Simulation summary

Calculations on monoclinic CuCoP₂O₈ (P2₁/m) with r2SCAN+U yield a C11 of 69.2 GPa, a C12 of 3.1 GPa, a C13 of 22.5 GPa, a C22 of 294 GPa, a C23 of 14.0 GPa and a C33 of 118 GPa.